Simulation summary

At the r2SCAN solubilities by mass action, with pair-diffusion equations level, 30 nm Ge layer doped with 4×10²⁰ cm⁻³ Ga on a substrate doped with 1×10¹⁷ cm⁻³ P after annealing at 850 °C for 0.006 s shows an active doping level at the surface of 39.9 10¹⁹ cm⁻³.
According to r2SCAN solubilities by mass action, with pair-diffusion equations, 100-nm-thick germanium with 8×10¹⁹ arsenic atoms/cm³ on a wafer with 1×10¹⁷ gallium atoms/cm³ following an anneal of 0.028 s at 800 °C has an active doping level at the surface of 3.18 10¹⁹ cm⁻³.
According to r2SCAN solubility by mass action in a pair-diffusion simulation, a heavily arsenic-doped surface layer (3×10²⁰ cm⁻³, initially 35 nm deep) in silicon with 1×10¹⁸ cm⁻³ background boron after 0.05 s of diffusion at 1200 °C has an active doping level at the surface of 16.2 10¹⁹ cm⁻³.
At the r2SCAN solubility by mass action in a pair-diffusion simulation level, a heavily arsenic-doped surface layer (4.6×10²⁰ cm⁻³, initially 20 nm deep) in silicon with 1×10¹⁸ cm⁻³ background indium after 0.024 s of diffusion at 1200 °C shows an active doping level at the surface of 16.5 10¹⁹ cm⁻³.
According to r2SCAN solubility by mass action in a pair-diffusion simulation, post-anneal Si (20 nm layer with [P] = 1×10²¹ cm⁻³, substrate [B] = 1×10¹⁸ cm⁻³, T = 1250 °C, t = 0.0015 s) has an active doping level at the surface of 33.8 10¹⁹ cm⁻³.